The reaction H2O(g) → O(surface) + H2(g) on Ge(110), with one H on each top Ge atom, after adsorbing 0.7 O per nm² (1.36 nm² cell) was studied in RPBE//r2SCAN+rVV10 (remark: r2SCAN+rVV10 missed its lab check on metals), where its mean reaction energy between zero coverage and this coverage equals 0.09 eV.